Computed values

PtPdSe4 (P-1) by optPBE-vdW => DOS within ~0.4 eV of E$_{F}$ 0.362 states/eV per atom